First-principles data

YbUO₄ (ytterbium uranium oxide) (space group No. 166) | r²SCAN+U | volume per atom: 12.6 Å³ per atom
BaAu₃Al₄ intermetallic (space group No. 123) | r²SCAN | reflection dip wavelength λ_dip: 480 nm | reflectance at the dip minimum: 38 %
La2Zn3Ge (space group Pmm2) | r²SCAN | elastic constant C44: 43.2 GPa | elastic constant C55: 34.4 GPa | elastic constant C66: 35.8 GPa
Hf₅Ru₄Zn intermetallic (space group No. 123) | r²SCAN | density of states at the Fermi energy including spin-orbit interaction: 0.16 per eV per atom | cohesive energy per atom with spin-orbit coupling (SOC): 6.34 eV per atom
CsMoO(P₂O₇) (space group No. 14) | HSE06 | size of the largest magnetic moment inside any molybdenum atomic sphere: 0.42 μ_B
Sr₃Au₂Zn₃ intermetallic (space group No. 63) | r²SCAN | N_4d(E_F) of Sr in states/(eV·Sr atom): 0.76 | N_5d(E_F) of Au in states/(eV·Au atom): 0.055 | N_3d(E_F) of Zn in states/(eV·Zn atom): 0.005
CoNi₂Ir intermetallic (space group No. 8) | r²SCAN | enthalpy of formation: 0.03 eV per atom
Rb₃K₃FeBr₈ (rubidium potassium iron bromide) (space group No. 12) | r²SCAN+U+rVV10 | m_h* at 23° from [101]: 21 m_e | m_h* at 11° from [101̄]: 45 m_e | b-axis hole effective mass: 48 m_e